Calculations on TiMoCoAl (F-43m) with PBEsol+DMFT yield a max. long-lived d moment (PM state) of 0.475 μB and a largest instantaneous d-shell magnetic moment of 1.743 μB. With PBEsol+DMFT, we obtain for VPt3Se5Te3 (P3m1) a max. long-lived d moment (PM state) of 2.076 μB and a largest instantaneous d-shell magnetic moment of 2.553 μB. With PBEsol+DMFT, we obtain for Cl substituting for F (site 1 of 5) in NaHf2VF11 (C2/m) (1 in 22) a max. long-lived d moment (PM state) of 2.969 μB and a largest instantaneous d-shell magnetic moment of 2.999 μB. With PBEsol+DMFT, we obtain for Ni substituting for Ti in MgTi2O4 (Fd-3m) (25% Ni) a max. long-lived d moment (PM state) of 1.885 μB and a largest instantaneous d-shell magnetic moment of 1.922 μB. Calculations on a RhPt2Zn(100) slab (I4/mmm) (7.7 Å film) with PBEsol+DMFT yield a max. long-lived d moment (PM state) of 0.262 μB, a largest instantaneous d-shell magnetic moment of 1.256 μB and a quasiparticle mass renormalisation of 1.190. Calculations on Pt substituting for Sn in Ti3Sn (Pm-3m) (25% Pt) with PBEsol+DMFT yield a max. long-lived d moment (PM state) of 0.296 μB and a largest instantaneous d-shell magnetic moment of 1.691 μB. With PBEsol+DMFT, we obtain for the Ni_Fe defect in MnFeGa (I4mm) (20% Ni) a max. long-lived d moment (PM state) of 1.039 μB and a largest instantaneous d-shell magnetic moment of 2.286 μB. With PBEsol+DMFT, we obtain for VFe2Pt2 (C2/m) a max. long-lived d moment (PM state) of 1.699 μB, a largest instantaneous d-shell magnetic moment of 2.356 μB and a quasiparticle mass renormalisation of 2.906. With PBEsol+DMFT, we obtain for NiCr2Te4 (I4_1/amd) a max. long-lived d moment (PM state) of 3.194 μB and a largest instantaneous d-shell magnetic moment of 3.439 μB. With PBEsol+DMFT, we obtain for SrNi6P2 (P4/mmm) a max. long-lived d moment (PM state) of 0.438 μB and a largest instantaneous d-shell magnetic moment of 1.047 μB. With PBEsol+DMFT, we obtain for a Fe2Al(100) slab (I4/mmm) (7.2 Å film) a max. long-lived d moment (PM state) of 2.528 μB and a largest instantaneous d-shell magnetic moment of 2.727 μB. With PBEsol+DMFT, we obtain for eta-carbide-type Ti4Cu2O a max. long-lived d moment (PM state) of 0.422 μB and a largest instantaneous d-shell magnetic moment of 1.688 μB.